{"compound": "gaseous RuF2(NH2)", "system": "name: amidodifluororuthenium", "method": "B2GP-PLYP-D3(BJ)//ωB97X-D3(BJ)", "remark": "a ground state's spin is unsure", "E_elec(S = 3/2) − E_elec(S = 1/2) [eV]": 0.05}
{"compound": "O-atom loss on electron ionization of gaseous BiOCl (products: BiCl⁺ + O + 2 e⁻)", "method": "r2SCAN-D4//ωB97X-D3(BJ)", "remark": "not checked against measurements", "reaction threshold energy from thermochemistry at 0 K [eV]": 11.76}
{"compound": "hydroxylated monoclinic HfO2(001) (7.6 bridging OH per nm²) with adsorbed HF", "system": "non-dissociative adsorption, θ = 0.95 nm⁻²", "method": "r2SCAN+rVV10", "remark": "at best metastable, as a reacted form is lower in r2SCAN+rVV10", "sum of the net atomic Bader charges over the adsorbate [e]": -0.06, "adsorbate-induced shift of the vacuum level [eV]": -0.05}
{"compound": "amorphous Al2O3 with 7.2 F per nm²", "system": "surface Al atom (bonded to F and 3 O; 1.6 Å below the adsorbate-free surface's top heavy atom) beside intact adsorbed AlEt3, coverage 0.90 per nm²", "method": "r2SCAN ΔSCF on r2SCAN+rVV10 geometries", "remark": "its lab check passed, but had no case like this; one small patch, and a learned potential made the glass; the surface is metastable, as it has a lower form; partly dissociated, with a bond stretched by over 18%; a bond of the surface opens", "Al 2p3/2 binding energy shift relative to the substrate peak [eV]": -0.08, "Al 2p3/2 initial-state shift vs. the substrate line [eV]": -0.43, "Al 2p3/2 core-level shift from the substrate line (final-state part only) [eV]": 0.35}
{"compound": "the reaction Co(CH3CH(CH3)NC(CH2)NCH(CH3)CH3)(iPr-amd)* → Co(iPr-amd)* + CH3CH(CH3)NC(CH2)NCH(CH3)CH3* on Si-terminated CoSi2(111)", "system": "iPr-amd: N,N'-diisopropylacetamidinate", "method": "rev-vdW-DF2", "Co-N bond length in the transition state (breaking bond) [Å]": 2.69, "abs(ν_imag) at the TS, rigid slab [cm⁻¹]": 91, "net QTAIM charge on the adsorbate in the transition state [e]": -1.54, "zero-point energy contribution to the forward activation barrier [eV]": -0.03}
{"compound": "one copper atom on an unsupported 1T-phase ZrS2 monolayer with one sulfur vacancy on the upper side", "method": "HSE06+rVV10 on r2SCAN+rVV10 geometries", "remark": "the same calculation in r2SCAN+rVV10 missed its lab check", "binding energy at the most stable site, relative to the free atom (positive = bound) [eV]": 2.97, "saddle-point energy for passing through, measured from the free-atom limit [eV]": -1.47, "energy change from an adatom on the pristine sheet to the most stable site [eV]": -0.27, "energy change from an adatom on the pristine sheet to the transition state for crossing the sheet [eV]": 1.23}
{"compound": "solid Ti(C14H16Ge) (C14H16Ge has SMILES [CH3][Ge]([CH3])([C]1=CC=CC=C[CH-]1)[c-]1cccc1)", "system": "molecular solid, space group: Pnma, formula units per primitive cell: 4", "method": "r2SCAN-D4//rev-vdW-DF2", "remark": "the same calculation in rev-vdW-DF2 missed its lab check on differences between like compounds", "sublimation energy excluding zero-point and thermal contributions [kJ/mol]": 99.2, "subl. enthalpy (298 K, ΔE_static − 2RT approximation) [kJ/mol]": 94.2, "static sublimation energy (D4 dispersion term only) [kJ/mol]": 61.4}
{"compound": "aqueous cleavage of the Si-O bond of Si(OCH3)2(CH=CH2)-OCH3 by acid hydrolysis with H3O⁺", "system": "associative pathway, 3 additional explicit waters, etchant concentration 1 mol/L", "method": "r2SCAN-D4/SMD//B3LYP-D4", "remark": "this method missed its lab check; the change with temperature is unreliable; probably too high, as the hydronium must stay beside the bond", "base-10 logarithm of the per-bond Eyring rate in s⁻¹ at 80 °C and an etchant concentration of 1 mol L⁻¹": -0.2, "base-10 logarithm of the per-bond Eyring rate in s⁻¹ at 160 °C and an etchant concentration of 1 mol L⁻¹": 0.4}
{"compound": "LaIr2Ge2", "space_group": "P4/nmm", "system": "r2SCAN-optimized geometry", "method": "r2SCAN+SOC + Boltzmann transport with a constant relaxation time", "remark": "the same calculation in r2SCAN missed its lab check on Hall coefficients for a constant mean free path; a component's sign depends on the scattering that is assumed; so anisotropic that a polycrystal's value can lie far from the mean", "low-field ordinary Hall constant at 295 K for a field applied along the a direction (positive if hole-like) [×10⁻¹⁰ m³/C]": 5.18, "RH (ordinary, B → 0, B ∥ c, T = 295 K, negative if electron-like) [×10⁻¹⁰ m³/C]": -0.867, "direction-averaged ordinary low-field Hall coefficient RH at 295 K (negative for electrons) [×10⁻¹⁰ m³/C]": 3.17}
{"compound": "gaseous P(CF3)2", "system": "name: bis(trifluoromethyl)phosphorus", "method": "binary-encounter-Bethe (BEB) theory on Hartree-Fock orbitals with an ωB97M-V threshold", "remark": "not checked against measurements", "peak total electron-impact ionisation cross-section [Å²]": 10.7, "E(σ_max) for electron-impact ionization [eV]": 113}
{"compound": "monoclinic ZrO2 (P21/c) with uncompensated O vacancies on 3.12% of O sites", "system": "in-plane lattice fixed to that of the (001)-oriented polar phase under 0% biaxial strain, own lowest-energy orientation, Zr32O62 supercell", "method": "r2SCAN+rVV10", "⟨Z*⟩ of Zr [e]": 5.21, "⟨Z*⟩ of O [e]": -2.69}
{"compound": "gaseous CoBr(CO)⁺", "system": "quartet, cation of: bromo(carbonyl)cobalt", "method": "ωB97X-D3(BJ)", "internuclear separation R(Co–Br) [Å]": 2.188, "internuclear separation R(Co–C) [Å]": 2.079, "θ(Br–Co–C) [deg]": 179}
{"compound": "gas-phase reaction SiCl3(OMe) → SiCl2(OMe) + Cl", "method": "a collision-limit estimate on ωB97M-V//PBE0-D3(BJ)", "remark": "not checked against measurements", "log10 of an upper bound on the high-pressure rate constant in s⁻¹ at 200 °C": -35.0, "log10 of an upper bound on the high-pressure rate constant in s⁻¹ at 300 °C": -25.8, "log10 of an upper bound on the high-pressure rate constant in s⁻¹ at 400 °C": -19.4}
{"compound": "clean ruthenium (0001) surface", "system": "reaction Hf(MeCp)2Me(OMe) → C14H19HfO* + H* (by C-H scission; Hf(MeCp)2Me(OMe) = methoxo(methyl)bis(methylcyclopentadienyl)hafnium) at a full inhibitor layer of (dimethylamino)trimethylsilane (bound by SiMe3(NMe2) → SiC5H14N* + ½ H2; 1.9 per nm²), A = 1.57 nm², P = 10 Pa", "method": "transition-state theory on r2SCAN+rVV10", "remark": "not checked against measurements; an unconfirmed saddle; assumes that the H is carried off; the inhibitors move aside, over an unknown barrier; with estimated vibrations", "log10(r_net / s⁻¹) per site at 150 °C, competing reactions neglected": -2.2, "log10(r_net / s⁻¹) per site at 250 °C, competing reactions neglected": -2.7, "log10(r_net / s⁻¹) per site at 350 °C, competing reactions neglected": -2.9}
{"compound": "the aqueous cleavage of the Si-C bond of SiF3-CH(SiH3)2 (a cluster model of SiC or SiCO) by HF2⁻", "system": "3 further explicit waters, etchant at 1 mol/L, associative path", "method": "ωB97M-V/SMD//B3LYP-D4", "remark": "this method missed its lab check", "overall free-energy barrier ΔG‡ (25 °C, largest climb from the reactants or any earlier minimum) [kJ/mol]": 103.0, "base-10 logarithm of the per-bond Eyring rate in s⁻¹ at 25 °C and an etchant concentration of 1 mol L⁻¹": -5.3, "log10 of the dilute-limit bimolecular TST rate constant per bond in M⁻¹ s⁻¹ at 25 °C": -3.4}
{"compound": "NiSi2", "space_group": "Fm-3m", "system": "randomly distributed substitutional Si on Ni sites, 9% of Ni sites, equivalent to 2.9 per 100 total lattice sites", "method": "LDA on PBEsol geometries", "Fermi-level DOS per atom [states/(eV atom)]": 0.32}